Q: What does vdW-DF-cx give for tetragonal TmAu$_{2}$ (space group I4/mmm)?
A: The unit-cell parameter a is 3.640 Å and the c-axis length is 8.879 Å.
As measured, it has a = 3.648, c = 8.9 Å (MoSi2 type).

Q: What does r2SCAN-L give for cubic SiI$_{4}$ (silicon tetraiodide) (space group Pa-3)?
A: The unit-cell parameter a is 12.235 Å.
Experimentally, it has a = 12.01 Å (cubic).